Simulation summary

Within DFT-PBEsol, Cs2Ag2Si3C [No. 25] (remark: doubtful: the cell and its end members may not have kept one structure) is found to have a ΔH_mix relative to CsAgC2 (P42/mmc) and CsAgSi2 (P42/mmc) of 144.3 meV per atom.
CsAgSiC [No. 40] was studied in DFT-r2SCAN (remark: doubtful: the cell and its end members may not have kept one structure), where its ΔH_mix relative to CsAgC2 (P42/mmc) and CsAgSi2 (P42/mmc) equals 258.2 meV per atom.